Computed values

VASP (HSE06 single points, Freysoldt) run on fourfold F beside Sn in Y2O3 at Δμ(O) = −3 eV finished: first-electron trap depth = 2.05 eV, lattice relaxation energy for the first electron = 1.56 eV, optical ionization energy of the first trapped electron = 3.61 eV